Calculated properties

compound & system & functional & remark & result \\
\hline
loss of one H atom from adsorbed CH3CH2CH2CH3 to the Al/Rh-terminated RhAl(110) surface, leaving CH3CH2CH2CH2* and H* & - & rev-vdW-DF2 & this method missed its lab check & reaction barrier measured from the adsorbed reactant 0.86 eV; transition-state energy relative to the gas-phase reactant 0.36 eV \\
the reaction SiHCl3* → SiHCl2* + Cl* on Si-terminated C49-TiSi2(021) (axes a < c < b) & - & optB88-vdW//rev-vdW-DF2 & the same calculation in rev-vdW-DF2 missed its lab check; a lower path, on which other bonds change too, may exist; the saddle is mainly another motion than the bond's breaking; further bonds break past the saddle & reaction barrier measured from the adsorbed reactant 0.53 eV; transition-state energy relative to the gas-phase reactant 0.08 eV \\
CH3Cl* dissociation to CH3* + Cl* at the (111) surface of molybdenum & - & optB88-vdW//rev-vdW-DF2 & the same calculation in rev-vdW-DF2 missed its lab check & reaction barrier measured from the adsorbed reactant 0.31 eV; transition-state energy relative to the gas-phase reactant -0.33 eV \\
cyclo[CH(SiI3)CHCHCHCH]* → cyclo[CH(SiI2)CHCHCHCH]* + I* on the Si-terminated (111) surface of NiSi2 & - & rev-vdW-DF2 & this method missed its lab check & reaction barrier measured from the adsorbed reactant 0.69 eV; transition-state energy relative to the gas-phase reactant -1.00 eV \\
RuO3* dissociation to RuO2* + O* at the (0001) surface of ruthenium & - & r2SCAN+rVV10//rev-vdW-DF2 & the same calculation in rev-vdW-DF2 missed its lab check; the saddle has no imaginary mode on a rigid slab & reaction barrier measured from the adsorbed reactant 0.37 eV; transition-state energy relative to the gas-phase reactant -5.23 eV \\
the reaction Ni(CO)2* → Ni(CO)* + CO* on Ni(111) & - & optB88-vdW//rev-vdW-DF2 & the same calculation in rev-vdW-DF2 missed its lab check & reaction barrier measured from the adsorbed reactant 0.17 eV \\
H atom transfer from adsorbed COH to the Al-terminated Al3Ta(110) surface, leaving CO* & - & r2SCAN+rVV10//rev-vdW-DF2 & the same calculation in rev-vdW-DF2 missed its lab check & reaction barrier measured from the adsorbed reactant 0.86 eV \\
reaction ZrI4* → ZrI3* + I* on Si-terminated ZrSi2(021) (axes c < a < b) & - & optB88-vdW//rev-vdW-DF2 & the same calculation in rev-vdW-DF2 missed its lab check & reaction barrier measured from the adsorbed reactant 0.10 eV; transition-state energy relative to the gas-phase reactant -2.16 eV \\
the reaction CH2CCH* → CH2CC* + H* on N-terminated ε-TaN(10-11) & - & rev-vdW-DF2 & this method missed its lab check & reaction barrier measured from the adsorbed reactant 1.07 eV \\
the reaction cyclo[CH2CH2CH2CH2CH]* → cyclo[CH2CH2CH2CHCH]* + H* on W(110) & - & r2SCAN+rVV10//rev-vdW-DF2 & the same calculation in rev-vdW-DF2 missed its lab check & reaction barrier measured from the adsorbed reactant 0.22 eV \\
conversion of Ru(CH2C(CH)CH2)(CO)3* to Ru(CO)3* plus CH2C(CH)CH2* on the RuAl(100) slab terminated by aluminum & - & rev-vdW-DF2 & this method missed its lab check & reaction barrier measured from the adsorbed reactant 0.45 eV \\
the reaction CH3C(C)CH* → CH3C(C)C* + H* on Rh(111) & - & r2SCAN+rVV10//rev-vdW-DF2 & the same calculation in rev-vdW-DF2 missed its lab check; the slab's lower magnetic state isn't used & reaction barrier measured from the adsorbed reactant 0.72 eV \\
reaction Ti(NH3)(Cp)* → Ti(NH2)(Cp)* + H* on N/Ti-terminated TiN(100) & - & optB88-vdW//rev-vdW-DF2 & the same calculation in rev-vdW-DF2 missed its lab check & reaction barrier measured from the adsorbed reactant 0.40 eV \\
H atom transfer from adsorbed CH3C(C)CH3 to the Si-terminated TaSi2(10-12) surface, leaving CH3C(C)CH2* & - & RPBE//rev-vdW-DF2 & - & reaction barrier measured from the adsorbed reactant 0.84 eV \\
CH3CHO* dissociation to CH3CO* + H* at the (111) surface of iridium & - & RPBE//rev-vdW-DF2 & the saddle is mainly another motion than the bond's breaking; the reactant is unbound in this method, so this means little & reaction barrier measured from the adsorbed reactant 0.05 eV \\
the reaction H2O* → OH* + H* on Si-terminated CoSi2(111) & - & optB88-vdW//rev-vdW-DF2 & the same calculation in rev-vdW-DF2 missed its lab check & reaction barrier measured from the adsorbed reactant 0.40 eV; transition-state energy relative to the gas-phase reactant 0.08 eV \\
the reaction CO* → C* + O* on Al/Ni-terminated NiAl(110) precovered with 8.5 CO per nm² & 0.94 nm² cell & rev-vdW-DF2 & this method missed its lab check on clean surfaces' barriers; the barrier may be too high, as the path starts above the reactants' lowest state; the saddle has no imaginary mode on a rigid slab; the surface itself rearranges; the saddle is mainly another motion than the bond's breaking & reaction barrier measured from the adsorbed reactant 1.79 eV; transition-state energy relative to the gas-phase reactant 1.44 eV; transition-state destabilization relative to the clean surface, both energies referenced to the gas (positive = less stable) 1.16 eV \\
Cl atom transfer from adsorbed SiClOCH3 to the Si-terminated NbSi2(10-12) surface, leaving SiOCH3* & - & r2SCAN+rVV10//rev-vdW-DF2 & the same calculation in rev-vdW-DF2 missed its lab check & reaction barrier measured from the adsorbed reactant 0.52 eV \\
AlH2(N(CH3)2)(a) → AlH2(a) + N(CH3)2(a) on mixed Al/Co-terminated CoAl (110) & - & optB88-vdW//rev-vdW-DF2 & the same calculation in rev-vdW-DF2 missed its lab check & reaction barrier measured from the adsorbed reactant 0.97 eV; transition-state energy relative to the gas-phase reactant -2.42 eV \\
Co(CH2CHCH2)(CO)2* dissociation into Co(CO)2* and CH2CHCH2* on the Co/Si-terminated CoSi(100) surface & - & optB88-vdW//rev-vdW-DF2 & the same calculation in rev-vdW-DF2 missed its lab check & reaction barrier measured from the adsorbed reactant 0.66 eV \\
loss of a C atom from CNH2* to the Al/Ir-terminated IrAl(110) surface, leaving NH2* + C* & - & RPBE//rev-vdW-DF2 & the surface itself rearranges & reaction barrier measured from the adsorbed reactant 1.71 eV \\
the reaction SiI2OC(CH3)(CHC(CH3)(O))* → SiIOC(CH3)(CHC(CH3)(O))* + I* on Si-terminated PtSi(011) (axes b < a < c) & - & optB88-vdW//rev-vdW-DF2 & the same calculation in rev-vdW-DF2 missed its lab check & reaction barrier measured from the adsorbed reactant 0.18 eV \\
oxygen transfer from CH3C(O)CHC(CH2)O* to the Sc/Si-terminated ScSi(010) surface (c < a < b axis convention) to give CH3CCHC(CH2)O* and O* & - & rev-vdW-DF2 & this method missed its lab check; the program warned about an electronic state; the surface itself rearranges & reaction barrier measured from the adsorbed reactant 1.30 eV \\
reaction SiH2Cl(a) → SiH2(a) + Cl(a) on IrSi(011), Si termination, b < a < c axis convention & - & rev-vdW-DF2 & this method missed its lab check & reaction barrier measured from the adsorbed reactant 0.13 eV \\